First-principles data

crystal & symmetry & method & remark & magnetic moment [μ_B/atom] \\
\hline
Rb2Na2Bi2Ge2O7(CO3)2 & C2 & r2SCAN & - & 0.00 \\
orthorhombic GeS & - & optB86b-vdW & - & 0.00 \\
Be31C16Zn & I-43m, no. 217 & r2SCAN & - & 0.00 \\
S4SnTa & P3m1, no. 156 & r2SCAN & - & 0.00 \\
MoO8Si7Sr24 & Pm, no. 6 & r2SCANh & - & 0.00 \\
Mg5N3 & Cmcm, no. 63 & r2SCAN+rVV10 & the magnetic order is undecided & 0.10 \\
O4PbSr2 & Pbam, no. 55 & r2SCAN & - & 0.00 \\
N48RuW7Zr24 & Cm, no. 8 & r2SCAN & the magnetic order is undecided & 0.03 \\
AgI18Rb5Rh4 & P3m1, no. 156 & vdW-DF-cx & - & 0.00 \\
Au2Gd4O9 & Pbcn, no. 60 & r2SCAN & - & 0.00 \\
BaCuSi & P63/mmc & r2SCAN & - & 0.00 \\
RbTlTi2O5 & C2/m & r2SCAN & - & 0.00 \\
BiCeMg2Mo6O24 & P21, no. 4 & r2SCAN & the magnetic order is undecided & 0.03 \\
Ga2InTi6 & C2/m, no. 12 & r2SCAN & - & 0.26 \\
N4Sc5Zr & P2/m, no. 10 & r2SCAN+rVV10 & - & 0.00 \\
I4Lu4SSe & R-3m, no. 166 & r2SCAN+D4 & - & 0.00 \\